HSE06 gives Al replacing Hf near the interface of an amorphous HfO2 layer on amorphous SiO2 (site in the amorphous HfO2 film, 0.2 Å off interface 2, CN = 7 (O)) (remark: one site in one model; the glass itself may hold the carrier; not converged with the cell's size; this method missed its lab check) a defect level (0/-1) above E_V of a-HfO2 of 0.81 eV, a trap depth below the conduction band of amorphous HfO2, 0/-1 transition of 4.74 eV, a defect level (0/-1) above E_V of a-SiO2 of 1.28 eV and a trap depth below the conduction band of amorphous SiO2, 0/-1 transition of 6.20 eV.
HISS gives Al replacing Hf near the interface of an amorphous HfO2 layer on amorphous Al2O3 (site in the amorphous HfO2 film, 2.2 Å off interface 2, CN = 6 (O)) (remark: one site in one model; involves a charge at which the stack's own anions bond to each other; not converged with the cell's size; the same calculation in HSE06 missed its lab check) a defect level (+1/-1) above E_V of a-HfO2 of 2.03 eV.